Simulation summary

Q: What does r²SCAN+D3(BJ) give for Mg<sub>2</sub>RuGa<sub>3</sub> [R-3m, rhombohedral]?
A: The DOS within ~0.4 eV of E<sub>F</sub> is 0.370 states/eV per atom.

Task: estimate the DFT-r2SCAN result for Ti substituting for Sc (next to 3 As, 1 Ge and 2 Se) in Sc4GeAs2Se [P2/m] (6.25% Ti).
Answer: DOS within ~0.4 eV of E<sub>F</sub> 0.233 states/eV per atom

Task: estimate the DFT-PBEsol result for Al substituting for Ga (4-fold site) in YRh2Ga2 [Cmme] (1 in 12).
Answer: DOS within ~0.4 eV of E<sub>F</sub> 0.508 states/eV per atom

Q: What does mBEEF give for CaRh<sub>2</sub>GeP [I4mm, tetragonal]?
A: The DOS within ~0.4 eV of E<sub>F</sub> is 0.450 states/eV per atom.

Task: estimate the DFT-r2SCAN result for an antimony substitutional on zirconium (Sb<sub>Zr</sub>) in ZrTiSe<sub>4</sub> [P2/m, monoclinic] (1 in 4).
Answer: DOS within ~0.4 eV of E<sub>F</sub> 0.244 states/eV per atom

Q: What does r²SCAN+D3(BJ)-ATM give for an oxygen substitutional on sulfur (O<sub>S</sub>) in Ca<sub>2</sub>BiS [R-3m, rhombohedral] (1 in 7)?
A: The DOS within ~0.4 eV of E<sub>F</sub> is 0.176 states/eV per atom.

Q: What does r²SCAN+SOC give for a gold substitutional on silver (Au<sub>Ag</sub>) in IrAg<sub>2</sub>Zn<sub>8</sub> [Immm, orthorhombic] (1 in 8)?
A: The DOS within ~0.4 eV of E<sub>F</sub> is 0.254 states/eV per atom.

Task: estimate the HSE12s result for a neutral Se vacancy (next to 2 Ga) in In4Ga3AlSe8 [P-42m] (32-atom cell).
Answer: DOS within ~0.4 eV of E<sub>F</sub> 0.111 states/eV per atom

Q: What does mBEEF give for LaAu2Ge2 [I4/mmm]?
A: The DOS within ~0.4 eV of E<sub>F</sub> is 0.289 states/eV per atom.

Task: estimate the DFT-HSE06 result for a beryllium substitutional on platinum (Be<sub>Pt</sub>) in Cu3Au-type TiPt<sub>3</sub> (1 in 24).
Answer: DOS within ~0.4 eV of E<sub>F</sub> 0.563 states/eV per atom

Task: estimate the HISS result for a neutral silicon vacancy (V<sub>Si</sub>) (next to 3 Ti and 3 W) in WTi<sub>5</sub>C<sub>4</sub>Si<sub>2</sub> [P3m1, trigonal] (48-atom cell).
Answer: DOS within ~0.4 eV of E<sub>F</sub> 0.281 states/eV per atom

Q: What does SOGGA give for In<sub>2</sub>Pd<sub>4</sub>SnSbBi<sub>2</sub> [Cm, monoclinic]?
A: The DOS within ~0.4 eV of E<sub>F</sub> is 0.384 states/eV per atom and the energy of mixing ΔE<sub>mix</sub> (reference states: InPd<sub>2</sub>SnBi and InPd<sub>2</sub>SbBi, both in space group C2/m) is 0.049 meV atom⁻¹.